hydroxylated monoclinic HfO2(-111) surface (2.3 terminal OH/nm², 2.3 bridging OH/nm²), surface O atom (bonded to Hf, and to Si of the adsorbate; accepting an H bond from O; level with the adsorbate-free surface's top heavy atom) beside the adsorbed product of the step O-H* + SiH2(NEt2)2 → O-SiH2(NEt2)* + HNEt2, coverage 0.76 per nm²
functional: r²SCAN+rVV10
remark: the product may have lower forms
O-Hf bond distance: 2.07 Å
oxygen–silicon bond distance to the adsorbate: 1.62 Å
H···A distance as acceptor A in O–H···A: 1.94 Å